Computed values

Ag4Au3 in Immm, orthorhombic was studied in r2SCAN meta-GGA, where its shear modulus equals 29 GPa and its Young's modulus equals 82 GPa.